Computed values

PBEsol on HSE06 geometries run on theta-alumina, N atom occupying an O lattice site neighboring a Mg atom occupying an Al lattice site, charge +1, spin 1/2, on the O site with 3 Al at a mean 1.83 Å and the Al site with 6 O at a mean 1.93 Å, about C1 symmetry, nucleus: Al with 3 O at 1.72 to 1.76 Å and 1 N at 1.91 Å, 1.91 Å from the atom with the most spin (remark: the isotropic part lacks core polarization) finished: isotropic ²⁷Al hyperfine coupling a = -21.3 MHz, axial ²⁷Al hyperfine coupling b (A∥ = a + 2b) = 1.34 MHz
HSE06 hybrid DFT run on wurtzite aluminum nitride, C atom occupying a N lattice site neighboring a B atom occupying an Al lattice site, charge +2, spin 1/2, about Cs symmetry, nucleus: Al with 4 N at 1.88 to 1.93 Å, 4.97 Å from the atom with the most spin, mean of 2 alike (remark: the isotropic part lacks core polarization) finished: isotropic ²⁷Al hyperfine coupling a = 4.45 MHz, axial ²⁷Al hyperfine coupling b (A∥ = a + 2b) = 0.57 MHz